{"compound": "La3ThO6I", "space_group": "Cmcm, orthorhombic", "method": "r²SCAN", "formation energy [eV/atom]": -3.62}